NbRu2Pt in P4/mmm (+3.38% shear strain between [100] and [001]) was studied in hybrid DFT (HSE06), where its lowest optical phonon at the zone centre (negative if imaginary) equals 108.7 cm⁻¹. Within DFT (r2SCAN), NiGaO3 in P63/mmc (remark: without LO-TO splitting) is found to have a top optical phonon of 732 cm-1. ordered Zr0.5Ti2.5WZn2 in #139 was studied in DFT (LDA), where its density of states within about 0.4 eV of the Fermi level equals 0.900 states/eV per atom. Within DFT-PBEsol, ordered CdS0.2Te0.4Se0.4 in #1 is found to have a hole mass (harmonic mean over directions) of 0.166 m_e, a highest zone-centre vibration of the computed cell of 259.5 cm⁻¹ and an energy of mixing from Cd5STe4 and Cd5SSe4 in the I-4 structure of 5.529 meV/atom. Within DFT-PBEsol, ordered Sn0.5Si0.125Ge0.375 in #25 is found to have a density of states within about 0.2 eV of the Fermi level of 0.131 states/eV per atom. Within WC, Ta3VMo2 in P4/mmm is found to have a density of states within about 0.2 eV of the Fermi level of 1.070 states/eV per atom. YCoAl2 in #63 was studied in DFT-PBEsol, where its density of states within about 0.2 eV of the Fermi level equals 0.756 states/eV per atom. Within SCAN, ordered OsSi0.75Ge0.25 in #146 (on the lattice of V4Si3Ge) is found to have a theoretical smallest direct gap of 0.677 eV. MgLaAg2Al in #119 (on the lattice of MgLaCu2Al) was studied in hybrid DFT (HSE06), where its lowest optical phonon at the zone centre (negative if imaginary) equals 93.11 cm⁻¹. Within PET-MAD-S 1.6 (machine-learned potential), PtSnSe in #29 is found to have an energy of formation of -0.64 eV/atom. SnMo2CGe2 in #119 was studied in hybrid DFT (HSE06), where its density of states within about 0.2 eV of the Fermi level equals 0.410 states/eV per atom. Within rVV10, stibnite Sb2S3 (+4.5% biaxial strain in the (001) plane) (remark: without LO-TO splitting) is found to have a top optical phonon of 305 cm-1. CaLaPt4 in #216 was studied in MACE-MPA-0 (machine-learned potential), where its lowest optical phonon at the zone centre (negative if imaginary) equals 65.75 cm⁻¹. Within PBEsol+SOC, TiV in #221 (remark: not the ground state; doubtful) is found to have a density of states within about 0.2 eV of the Fermi level of 2.204 states/eV per atom. Y3PtAl3Si2 in #189 was studied in SevenNet-0 (machine-learned potential), where its lowest optical phonon at the zone centre (negative if imaginary) equals 60.56 cm⁻¹. Within DFT-PBEsol, HfSn2GeO8 in #35 is found to have a bulk modulus of 208 GPa. Within r²SCAN+rVV10+SOC, HfNb3P4 in Pm-3m is found to have an energy of formation of -0.87 eV/atom. ScHfN2 in P4/mmm was studied in DFT (r2SCAN), where its volume equals 11.4 Å³/atom. Within DFT-PBEsol, SrCuO2 in #123 (on the lattice of SrAgO2) is found to have a density of states within about 0.2 eV of the Fermi level of 0.371 states/eV per atom and a mean Fermi velocity of 3.836 10⁵ m/s. ordered Mg0.4Cd0.6S0.2Te0.8 in #160 was studied in DFT-PBEsol, where its hole mass (harmonic mean over directions) equals 0.259 m_e. Within rev-vdW-DF2, GeS2 in I-42d (+2.4% biaxial strain in the (110) plane) (remark: doubtful: it relaxed to a cell whose proportions differ from the given one's by over 8%) is found to have an energy relative to the unstrained cell of 4.553 meV/atom and a mean in-plane stress, positive in tension of 1.281 GPa. Within HSE06+D3(BJ), NbSnS2Se2 in #187 (at 1 GPa) is found to have a density of states within about 0.2 eV of the Fermi level of 0.427 states/eV per atom. Within PET-OMat-S (machine-learned potential), Heusler ZrNi2In in Fm-3m (remark: without LO-TO splitting) is found to have a top optical phonon of 195 cm-1. spinel Ni2GeO4 (+2% biaxial strain in the (001) plane, other dimensions held) was studied in PBEsol0, where its theoretical band gap equals 4.34 eV.